Simulation summary

Q: What does optB88-vdW on rev-vdW-DF2 geometries give for an ordered monolayer of the thiol C12H26S (R-SH → RS* + ½ H2, R = dodecyl) on clean Ni(111) (remark: not checked against measurements; a small difference, which magnifies errors)?
A: The ΔE_rxn per additional molecule for a coverage change from 3.85 to 4.81 nm⁻² (exothermic if negative) is -3.2 eV.

Task: estimate the r2SCAN molecular dynamics result for one impact of a neutral 15 eV Ar atom on initially bare W(110) after adding 14.2 F per nm² (normal incidence, aimed 0.1 Å from the highest atom (F), path passing 0.08 Å from F 1.6 Å above the top and 1.37 Å from W at the top, slab at 0 K, at peak force on the projectile) (remark: one trajectory, not a mean).
Answer: projectile force F_proj 19.9 eV/Å, distance between the projectile and the nearest F atom 1.67 Å, projectile depth d below the host's uppermost atom (d < 0 above it) -2.99 Å and instantaneous projectile kinetic energy 5.64 eV

Q: What does r2SCAN+rVV10 give for the reaction Sn-O-H* + Ti(OMe)4 → Sn-O-Ti(OMe)3* + MeOH (next cycle's ligand exchange; following O-H* + SnCl4 → O-SnCl3* + HCl and then O-SnCl3* + H2O → O-SnCl2(OH)* + HCl and then O-SnCl2(OH)* + H2O → O-SnCl(OH)2* + HCl and then O-SnCl(OH)2* + H2O → O-Sn(OH)3* + HCl; the grafted Sn is bonded to one O and one OH of the surface) on α-cristobalite SiO2(101) with a single-silanol density of 4.9 nm⁻² (1.63 nm² surface cell) (remark: other bonds change too; the starting surface has a lower form)?
A: The saddle-point distance R(H···O) of the bond formed in the reaction is 1.19 Å, the saddle-point distance R(Ti···O) of the bond formed in the reaction is 2.14 Å, the saddle-point distance R(O···H) of the bond broken in the reaction is 1.24 Å, the saddle-point distance R(Ti···O) of the bond broken in the reaction is 2.02 Å and the saddle-point imaginary-mode frequency (lower bound) is 861 cm⁻¹.

Q: What does LAK on r2SCAN geometries give for an O atom (bonded to 2 Ga and 1 Zn; 3.02 Å from the defect) at an O vacancy holding one H (charge +1; as H on metal; the missing O was bonded to 3 Ga; nearest metals Ga at 1.7 Å, Ga at 2.1 Å, Ga at 3.0 Å, Ga at 3.0 Å and Zn at 3.1 Å) in amorphous ternary oxide containing gallium and zinc in a mole ratio of 2 to 1 (remark: such values missed their lab check; a learned potential made the glass)?
A: The oxygen-17 quadrupolar coupling C_Q is 5.55 MHz.

Q: What does DFT (r2SCAN) give for Au on B's site at the B core of the 90° Shockley partial in BAs [F-43m] (Burgers vector 1/6⟨112⟩, line along ⟨110⟩, glide plane (111), core structure: glide set, with the double-period reconstruction, one defect per 13.5 Å of line) (remark: not checked against measurements)?
A: The charge transition level ε(+1/0) at the dislocation core, relative to the bulk VBM is 0.37 eV, the charge transition level ε(+1/0) in the bulk, relative to the VBM is 0.11 eV, the charge transition level ε(0/-1) in the bulk, relative to the VBM is 0.53 eV and the charge transition level ε(-1/-2) in the bulk, relative to the VBM is 1.12 eV.

Q: What does DFT (LDA) give for anatase TiO2 with 3 B_Ti + 1 B_i per 16 f.u. (space group P1, fully optimized lattice, most stable atomic arrangement found, axes referred to ideal anatase with a ≤ b) (remark: not checked against measurements; includes local shifts around the defects)?
A: The average polar displacement of Ti along a is 0.013 Å, the polar displacement parallel to b averaged over titanium sites is 0.035 Å, the average c-axis polar displacement of titanium atoms is 0.003 Å and the ionic polarisation (point-charge model, formal valences) is 12.3 μC/cm2.

Q: What does DD-RSH-CAM give for interstitial Ar in B-Nb2O5 [C2/c] (remark: a lower state may be missing; the carriers may be the host's own; the guest may have taken a host atom's site; this method missed its lab check)?
A: The (+4/+3) defect level above the top of the valence band is 1.04 eV, the (+4/+3) defect level below the bottom of the conduction band is 3.78 eV, the (+3/0) defect level above the top of the valence band is 2.50 eV and the (+3/0) defect level below the bottom of the conduction band is 2.32 eV.

Task: estimate the PBEsol on HSE06 geometries result for an Ag substitutional adjacent to interstitial H in Si-I (charge 0, spin 1, about C3v symmetry, nucleus: Si with 4 Si at 2.35 to 2.36 Å, 5.8 Å from the atom with the most spin, mean of 6 alike) (remark: not fully relaxed).
Answer: site spin magnetisation (Voronoi-cell integration) 0.016 electrons

Task: estimate the binary-encounter-Bethe (BEB) theory on G0W0 levels//ωB97X-D3(BJ) result for gaseous IrMe(CO)3 (name: tricarbonyl(methyl)iridium) (remark: not checked against measurements).
Answer: electron-impact TICS at 10 eV 0.394 Å², electron-impact TICS at 12 eV 1.51 Å², electron-impact TICS at 15 eV 3.30 Å², electron-impact TICS at 20 eV 6.89 Å², electron-impact TICS at 30 eV 12.7 Å² and electron-impact TICS at 50 eV 17.7 Å²

Q: What does DFT (r2SCAN) give for polar orthorhombic Hf0.5Zr0.5O2 (No. 29) with 3.12% of the anions replaced by N and 1.56% of the O sites vacant to balance charge (on a (001) polar-phase template at 0% epitaxial strain, in its own energetically favored orientation, one Hf16Zr16O61N2 quasirandom configuration) (remark: not checked against measurements)?
A: The total energy difference with respect to the Pca2_1 ferroelectric film is 0.0 meV per formula unit.

Q: What does ωB97X-D3(BJ) give for the gas-phase silylation SiF4 + SiH2Cl2 → SiHCl2SiF3 + HF?
A: The Si-Si distance (new bond in the first product) is 2.32 Å, the Si-Si Mayer bond order (new bond in the first product) is 0.90, the Hirshfeld charge of the reaction-site Si atom in the first product is 0.49 e, the new H–F bond length in the second product is 0.93 Å and the MBO of the newly formed H–F bond in product 2 is 0.97.

Task: estimate the rev-vdW-DF2 result for CH3OH adsorbate on Ir(111) with a preadsorbed Me-amd density of 2.5 nm⁻² (1.61 nm² cell, Me-amd: N,N'-dimethylacetamidinate) (remark: this method missed its lab check on clean surfaces).
Answer: energy of adsorption (negative = exothermic) -0.69 eV

Q: What does optB88-vdW//rev-vdW-DF2 give for the reaction TaCp(NH)(CO)* → TaCp(NH)* + CO* on N-terminated ε-TaN(10-11) (remark: the same calculation in rev-vdW-DF2 missed its lab check)?
A: The E_a from the adsorbed reactant is 1.07 eV.

Task: estimate the DFT (r2SCAN) result for O incorporated on the N sublattice adjacent to a N vacancy defect in wurtzite GaN (total spin moment of 0 μB in the +2 charge state and 1 μB in the +1 charge state, with a metastable structure in the +2 charge state) (remark: the pair isn't bound at some charges; such barriers missed their lab check, and real ones can be far lower).
Answer: height of the crossing point above the initial-state minimum in the configuration coordinate diagram, electron capture at q = +2 0.00 eV, E_b (Marcus), electron capture, q = +2 0.01 eV, hole capture barrier E_b (classical, CCD, initial charge state q = +1) 0.44 eV and Marcus barrier for hole capture in charge state +1 0.45 eV

Task: estimate the ωB97M-V//ωB97X-D3(BJ) result for the gas-phase ion-pair formation e⁻ + Nb(iPr)F4 → Nb(iPr)F3⁺ + F⁻ + e⁻ (remark: not checked against measurements).
Answer: E_th (thermochemical, 0 K) 9.15 eV

Task: estimate the r2SCAN+rVV10 result for one Ag adatom at the triangular-microfaceted B step of the Mg(0001) surface (remark: the adatom is metastable, as it's lower once it enters or rearranges the surface).
Answer: first-neighbor distance to Mg at the foot of the step 2.62 Å and unsigned Hirshfeld atomic spin moment at the foot of the step 0.00 μB

Task: estimate the r2SCAN ΔSCF on HSE06 geometries result for a Si atom (bonded to 1 F at 1.57 Å and 3 O at 1.60 to 1.61 Å; bonded to the added F; 5.6 Å into the amorphous SiO2 from the other interface) at an O vacancy with added F (charge +1; 5.7 Å into the amorphous SiO2 from the interface) in a stack of amorphous SiO2 on amorphous InGaZnO4 (remark: atoms' shifts narrowly missed their lab check; one small model of the interface; the frozen core made Si's shifts 12% too large in test molecules).
Answer: E_B(Si 2p, with defect) − E_B(Si 2p, same atom without defect) 0.49 eV

Q: What does detailed balance with unit sticking on r2SCAN+rVV10//rev-vdW-DF2 give for Al(C2H5)I2 adsorbed on Al-terminated D023-ZrAl3(110) (remark: the same calculation in rev-vdW-DF2 missed its lab check on binding energies; some starts fell apart, so it may be short-lived)?
A: The desorption rate constant at 200 °C, log10(k/s⁻¹) is -5.6, the desorption rate constant at 300 °C, log10(k/s⁻¹) is -1.5 and the desorption rate constant at 400 °C, log10(k/s⁻¹) is 1.3.

Q: What does r2SCAN-D4//ωB97X-D3(BJ) give for the protonolysis reaction GeCl4(g) + HN(CH3)2(g) → GeCl3N(CH3)2(g) + HCl(g) (remark: the same calculation in ωB97M-V missed its lab check on activation energies; the saddle lies below the separated products)?
A: The activation enthalpy ΔH‡ at 298 K for the singlet pathway from isolated reactants is 15.2 kJ/mol.

Task: estimate the r2SCAN molecular dynamics result for the recoil ejection of InF from the surface of a-InGaZnO4, initially bare, with O swapped for 2 F at 0.9 nm⁻² (kick along the outward normal to the group InF as a whole with ligands that it shared with its neighbours, which has 3 In-O and 1 F-Ga bonds to the surface and whose In lies 1.10 Å below the highest atom, 1.16 nm² cell at 0 K, one trajectory after a recoil of 13.1 eV) (remark: a learned potential made the glass).
Answer: pull-back force on InF at 132.43 fs 1.71 eV/Å and pull-back force on InF at 174.42 fs 0.62 eV/Å

Q: What does hybrid DFT (HSE06) give for Ta incorporated on the Hf sublattice adjacent to interstitial H in ordered Hf0.5Zr0.5O2 [#7] (polar orthorhombic phase, Hf and Zr in alternate (001) planes, charge -1, spin 1/2, about C1 symmetry, nucleus: Hf with 7 O at 2.09 to 2.33 Å and 1 H at 2.44 Å, 3.43 Å from the atom with the most spin)?
A: The site spin magnetisation (Voronoi-cell integration) is 0.024 electrons, the N_p↑ − N_p↓ in the atom's PAW sphere is 0.001 electrons and the integrated d spin density inside the atomic PAW sphere is 0.018 electrons.

Q: What does r2SCAN+rVV10 give for an α-In2Se3-type monolayer of In2SSe2 (Se-In-S-In-Se from the bottom) (initialized polar with the tetrahedrally coordinated metal underneath the octahedrally coordinated one, then relaxed) (remark: not checked against measurements)?
A: The valence-band maximum (VBM) at Γ vs. vacuum above the slab is -6.748 eV and the zone-center conduction-band minimum (CBM) measured from the upper-surface vacuum level is -5.466 eV.

Q: What does DFT (r2SCAN) give for O interstitial near the amorphous Al2O3/amorphous In3GaZn2O8 interface (2.4 Å into the amorphous In3GaZn2O8 from interface 1, bonded to 2 Ga + 1 O at charge +2, bonded to 2 Ga + 1 Zn at charge -2, Fermi level at the VBM of amorphous In3GaZn2O8, against O2 molecules) (remark: one site in one model; the defect moves or rebonds away from this site; not checked against measurements)?
A: The formation energy of the +1 charge state is 0.97 eV and the formation energy of the 0 charge state is 1.21 eV.

Task: estimate the r2SCAN on r2SCAN+rVV10 geometries result for a surface C atom (bonded to 3 C, and to Cl of the adsorbate; 0.1 Å above the adsorbate-free surface's top heavy atom) beside reacted BCl3 (split into BCl2 (on C) and Cl (on C)) on bare diamond(100), with symmetric dimers (2×1) (coverage 0.99 per nm²) (remark: other products may be lower).
Answer: net Bader charge of the carbon atom in the ground state 0.10 e and C Bader charge (core-hole state, incl. hole charge) -0.72 e

Task: estimate the RPBE//r2SCAN+rVV10 result for a neutral Zn atom on In's site in clean InN(0001)-(2×2) with In adatoms (surface cell area 1.30 nm²) (remark: r2SCAN+rVV10 missed its lab check; the polar slab has an unscreened field; the reference's carrier lies at the surface, so it depends on that one's depth).
Answer: energy of segregation from the 5th atomic layer into an adatom's place (negative when favoured) -0.21 eV

Q: What does DFT (r2SCAN) give for a Ge dangling bond (backed by three Si) near the interface of SiO2 on relaxed Si0.75Ge0.25(001) (0.5 Å into the Si0.75Ge0.25 from interface 2, total charge 0, reaction: Ge• + NH3 → Ge-NH2 + H) (remark: one path at one site in one model; the bonds that change differ from those named; the released atom ends up bonded, not free; the products have a lower arrangement; not checked against measurements)?
A: The reverse barrier is 0.40 eV.

Q: What does HSE06 (partly with r2SCAN force constants) + T-matrix give for Cu incorporated on the C sublattice in 4H-SiC [#186] (polytype 4H, quasicubic carbon lattice site, charge-neutral with 3 unpaired electrons) (remark: not checked against measurements; leaves out scattering by the defect's spin or reorientation; from a small supercell, whose images affect the defect strongly)?
A: The lowest-lying phonon scattering resonance frequency, phase-shift derived, sharp or broad is 3.9 THz.

Q: What does LAK on r2SCAN geometries give for an In atom (bonded to 6 O; to 5 O without the defect; 3.37 Å from the defect) at an O vacancy holding one H (charge +1; as H on metal; the missing O was bonded to 4 In; nearest metals In at 2.0 Å, In at 2.5 Å, In at 2.6 Å, In at 3.4 Å and In at 4.2 Å) in amorphous phase of In-Ga-Zn-O with 10:1:1 cation stoichiometry (remark: such values missed their lab check, which had only other elements; a learned potential made the glass)?
A: The ¹¹⁵In nuclear quadrupole coupling constant (C_Q) is -231 MHz.

Q: What does RPBE on r2SCAN geometries give for In on Zr's site in amorphous Cu50Zr50 (mean over sites) (remark: not checked against measurements; a learned potential made the glass; only 1 site gave a value; sites were chosen for an easy hop of the host's atom)?
A: The solute–vacancy binding energy for an adjacent Zr vacancy (positive = attraction) is 0.04 eV and the hopping barrier to a neighbouring vacant Zr site is 0.41 eV.

Q: What does PBEsol on HSE06 geometries give for Mg on Hf's site next to S on O's site in monoclinic HfO2 [P21/c] (charge +1, spin 1/2, on the O site with 3 Hf at a mean 2.08 Å, about C1 symmetry, nucleus: Hf with 7 O at 2.02 to 2.25 Å and 1 S at 3.15 Å, 3.15 Å from the atom with the most spin) (remark: this charge is never the stable one)?
A: The site spin magnetisation (Voronoi-cell integration) is 0.004 electrons.

Q: What does r2SCAN+rVV10 give for the removal of one surface atom as PF3(g) on initially bare InP(110) surface at HF coverage of 8.2 nm⁻² (surface unit cell of 1.47 nm²) (remark: not checked against measurements; a rebuilt layer, which a real surface needn't reach; an upper bound)?
A: The removal energy at the easiest site found, with any ligands taken from the surface is 2.75 eV.

Task: estimate the rev-vdW-DF2 result for the reaction Cu(hfac)(cod)* → Cu(hfac)* + cod* on Al-terminated θ-CuAl2(001) precovered with 3.8 C2H5 per nm² (1.83 nm² cell, cod: 1,5-cyclooctadiene, hfac: hexafluoroacetylacetonate) (remark: this method missed its lab check on clean surfaces' barriers; the surface itself rearranges; the layer rearranges into a higher form than its reference, and a lower one may exist; further bonds break past the saddle).
Answer: transition-state level on the energy profile, with the gas-phase reactant as zero -1.79 eV